Relaxed structures from a DFT study of the reaction C6H13F3NSi* → C3H4F3* + C3H9NSi* at a full inhibitor layer of (dimethylamino)dimethyl(3,3,3-trifluoropropyl)silane (bound by SiMe2(C2H4CF3)(NMe2) → SiC6H13NF3* + CH3*; 1.3 per nm²) on bare W(110)

They can include metastable forms and reference structures, such as a clean host or a free molecule. Learned potentials proposed many of the starting structures, and made any amorphous part.

A slab (C14F6H32N2Si2W84), relaxed in r2SCAN+rVV10 with the first 42 atoms held:
140
Lattice="12.9382 0 0 -5.9863 11.47 0 0 0 30" pbc="T T F"
W 3.862 0.273 6
W 11.586 0.819 6
W 6.373 1.365 6
W 1.159 1.912 6
W 8.883 2.458 6
W 3.669 3.004 6
W -1.545 3.55 6
W 6.179 4.096 6
W 0.965 4.643 6
W 8.69 5.189 6
W 3.476 5.735 6
W -1.738 6.281 6
W 5.986 6.827 6
W 0.772 7.374 6
W 8.497 7.92 6
W 3.283 8.466 6
W -1.931 9.012 6
W 5.793 9.558 6
W 0.579 10.104 6
W -4.635 10.651 6
W 3.09 11.197 6
W 0 0 8.235
W 7.724 0.546 8.235
W 2.51 1.092 8.235
W 10.235 1.639 8.235
W 5.021 2.185 8.235
W -0.193 2.731 8.235
W 7.531 3.277 8.235
W 2.317 3.823 8.235
W 10.042 4.37 8.235
W 4.828 4.916 8.235
W -0.386 5.462 8.235
W 7.338 6.008 8.235
W 2.124 6.554 8.235
W -3.09 7.101 8.235
W 4.635 7.647 8.235
W -0.579 8.193 8.235
W 7.145 8.739 8.235
W 1.931 9.285 8.235
W -3.283 9.832 8.235
W 4.441 10.378 8.235
W -0.772 10.924 8.235
W -1.542 3.553 10.446
W 3.869 0.271 10.463
W 11.583 0.824 10.483
W 6.381 1.381 10.474
W 1.156 1.911 10.474
W 8.891 2.459 10.479
W 3.665 2.996 10.466
W 6.184 4.101 10.473
W 0.962 4.652 10.473
W 8.678 5.173 10.489
W 3.481 5.741 10.472
W -1.73 6.294 10.48
W 5.994 6.832 10.48
W 0.782 7.384 10.485
W 8.505 7.915 10.466
W 3.295 8.459 10.479
W -1.933 9.015 10.475
W 5.796 9.562 10.467
W 0.564 10.094 10.472
W -4.63 10.657 10.482
W 3.081 11.196 10.457
W 7.731 0.496 12.602
W 10.235 1.61 12.618
W 4.985 2.186 12.603
W 2.34 3.859 12.59
W 4.833 4.918 12.611
W -0.401 5.455 12.595
W -3.1 7.1 12.61
W 4.646 7.631 12.64
W 7.154 8.795 12.644
W -3.308 9.836 12.624
W -0.792 10.941 12.611
W 0.017 0.044 12.661
W 2.498 1.118 12.678
W -0.184 2.761 12.666
W 10.045 4.363 12.663
W 7.32 5.989 12.68
W 2.131 6.575 12.747
W 1.943 9.28 12.653
W 4.473 10.385 12.653
W 7.523 3.245 12.779
W -0.604 8.202 12.78
C 0.768 1.295 14.381
C 5.419 8.915 14.351
H 1.943 5.587 14.673
H 6.475 8.968 14.736
H 4.952 9.863 14.738
H 1.832 1.351 14.753
H 0.315 2.256 14.755
Si 8.585 4.536 14.847
H 6.919 6.551 14.899
H 4.937 8.098 14.927
Si 1.344 8.156 14.874
H 0.294 0.501 14.993
N 7.408 3.103 15.039
N -0.496 8.237 15.065
H -0.47 10.353 15.249
H 7.291 1.027 15.332
H 8.946 1.654 15.256
H 5.661 4.269 15.295
H -0.871 6.179 15.311
H 5.415 2.522 15.421
C 1.868 6.391 15.462
H -2.047 9.589 15.518
C 7.942 1.865 15.625
C 7.643 6.033 15.559
H -2.257 7.223 15.595
C 6.102 3.344 15.667
H 4.02 6.272 15.677
C -1.175 7.13 15.747
C -0.972 9.486 15.69
H -2.115 4.768 15.888
H 8.359 6.797 15.869
H 1.012 6.024 16.036
H 10.243 3.147 16.051
H 1.714 10.3 16.122
C 9.939 4.19 16.154
H 3.11 9.246 16.247
F 3.062 3.905 16.331
C 3.129 6.279 16.313
C 2.019 9.264 16.257
H 7.053 5.719 16.428
H 7.961 1.921 16.722
H 6.196 3.4 16.759
H -0.96 7.133 16.824
H -0.775 9.478 16.77
H 3.23 7.094 17.032
C 3.147 5.004 17.112
H 1.677 8.92 17.241
C 9.541 4.49 17.597
H 9.312 5.548 17.744
F 4.29 4.889 17.827
H 8.66 3.922 17.912
F 2.128 4.937 17.991
F -1.163 4.841 18.302
F 10.967 2.842 18.529
C 10.643 4.15 18.565
F 10.299 4.435 19.837

A slab (C14F6H32N2Si2W84), relaxed in r2SCAN+rVV10 with the first 42 atoms held:
140
Lattice="12.9382 0 0 -5.9863 11.47 0 0 0 30" pbc="T T F"
W 3.862 0.273 6
W 11.586 0.819 6
W 6.373 1.365 6
W 1.159 1.912 6
W 8.883 2.458 6
W 3.669 3.004 6
W -1.545 3.55 6
W 6.179 4.096 6
W 0.965 4.643 6
W 8.69 5.189 6
W 3.476 5.735 6
W -1.738 6.281 6
W 5.986 6.827 6
W 0.772 7.374 6
W 8.497 7.92 6
W 3.283 8.466 6
W -1.931 9.012 6
W 5.793 9.558 6
W 0.579 10.104 6
W -4.635 10.651 6
W 3.09 11.197 6
W 0 0 8.235
W 7.724 0.546 8.235
W 2.51 1.092 8.235
W 10.235 1.639 8.235
W 5.021 2.185 8.235
W -0.193 2.731 8.235
W 7.531 3.277 8.235
W 2.317 3.823 8.235
W 10.042 4.37 8.235
W 4.828 4.916 8.235
W -0.386 5.462 8.235
W 7.338 6.008 8.235
W 2.124 6.554 8.235
W -3.09 7.101 8.235
W 4.635 7.647 8.235
W -0.579 8.193 8.235
W 7.145 8.739 8.235
W 1.931 9.285 8.235
W -3.283 9.832 8.235
W 4.441 10.378 8.235
W -0.772 10.924 8.235
W -1.542 3.553 10.446
W 3.87 0.271 10.463
W 11.584 0.824 10.483
W 6.381 1.381 10.474
W 1.156 1.911 10.473
W 8.891 2.459 10.478
W 3.665 2.996 10.466
W 6.183 4.101 10.473
W 0.963 4.652 10.473
W 8.678 5.173 10.49
W 3.481 5.741 10.472
W -1.73 6.293 10.48
W 5.994 6.832 10.481
W 0.782 7.384 10.485
W 8.505 7.915 10.466
W 3.295 8.459 10.479
W -1.933 9.014 10.475
W 5.796 9.561 10.468
W 0.564 10.094 10.472
W -4.63 10.657 10.482
W 3.081 11.196 10.457
W 7.732 0.496 12.601
W 10.236 1.609 12.617
W 4.986 2.187 12.603
W 2.339 3.859 12.589
W 4.833 4.919 12.612
W -0.402 5.455 12.595
W -3.1 7.101 12.611
W 4.646 7.629 12.641
W 7.154 8.794 12.645
W -3.309 9.836 12.624
W -0.791 10.942 12.61
W 0.018 0.044 12.661
W 2.497 1.118 12.678
W -0.183 2.761 12.666
W 10.046 4.363 12.662
W 7.32 5.989 12.679
W 2.131 6.576 12.748
W 1.944 9.279 12.653
W 4.473 10.384 12.653
W 7.523 3.245 12.779
W -0.605 8.201 12.779
C 0.769 1.296 14.381
C 5.419 8.914 14.351
H 1.933 5.585 14.663
H 6.475 8.966 14.738
H 4.951 9.86 14.74
H 1.833 1.352 14.752
H 0.316 2.258 14.755
Si 8.586 4.533 14.847
H 6.927 6.548 14.917
H 4.936 8.093 14.921
Si 1.343 8.155 14.875
H 0.295 0.502 14.994
N 7.41 3.1 15.04
N -0.495 8.262 15.066
H -0.435 10.38 15.206
H 7.292 1.022 15.322
H 8.947 1.649 15.253
H 5.664 4.267 15.299
H -0.911 6.216 15.335
H 5.416 2.52 15.419
C 1.844 6.382 15.459
H -2.023 9.646 15.505
C 7.943 1.86 15.621
C 7.652 6.027 15.573
H -2.274 7.292 15.614
C 6.104 3.341 15.668
H 3.994 6.281 15.719
C -0.948 9.53 15.67
C -1.193 7.177 15.763
H -2.114 4.77 15.89
H 8.371 6.787 15.883
H 10.264 3.138 16.011
H 0.977 6.01 16.012
C 9.948 4.175 16.141
H 1.754 10.296 16.115
F 3.046 3.882 16.277
C 3.088 6.257 16.333
H 3.126 9.212 16.251
C 2.035 9.254 16.257
H 7.067 5.71 16.444
H 7.959 1.909 16.718
H -0.74 9.548 16.747
H 6.198 3.393 16.76
H -0.974 7.186 16.84
C 3.104 4.958 17.093
H 3.162 7.05 17.08
H 1.682 8.924 17.241
C 9.549 4.433 17.592
F 4.233 4.832 17.827
H 9.359 5.492 17.778
H 8.645 3.887 17.879
F 2.068 4.853 17.947
F -1.14 4.644 18.31
F 10.881 2.686 18.479
C 10.629 4.01 18.551
F 10.296 4.276 19.831
